First-principles data

Ca2SOCl2 [C2] / optB88-vdW (remark: doubtful: it includes the strain energy of another functional's geometry) / energy of mixing from CaOCl and CaSCl in the C2/m structure: -25.96 meV/atom